formula	space group	method	E_f [eV/atom]
Pd2GeSi	Pmc21	PET-OMat-S (machine-learned potential)	-0.47